| Formula | Space group | System | Functional | Remark | Fraction of the mode's kinetic energy on an N atom 1.79 Å from the defect's Si (larger fraction of 2 such atoms) | Fraction of the mode's kinetic energy localized on the defect's Si atom | Fraction of the mode's kinetic energy on an N atom 1.79 Å from the defect's Si (smaller fraction of 2 such atoms) |
|---|---|---|---|---|---|---|---|
| wurtzite GaN | P63mc | Mg on Ga's site next to Si on Ga's site, charge 0, C1 symmetry, local vibrational mode: the 3rd highest of 9, mainly a stretch of N-Si | r²SCAN | may lie within the host's longitudinal optical band | 0.55 | 0.17 | 0.04 |